Simulation summary

Task: estimate the SevenNet-l3i5+D3(BJ) (machine-learned potential) result for a Bi dopant on a Zn site (BiZn) in Mg2ZnS2Se [#36] (1 in 8).
Answer: substitutional energy 1.83 eV

Task: estimate the SCAN+rVV10 result for a neutral O interstitial defect (O_i) in Hf4CuSi [#124] (24-atom cell, from the pure elements) (remark: doubtful: it includes the strain energy of another functional's geometry).
Answer: E_f -4.78 eV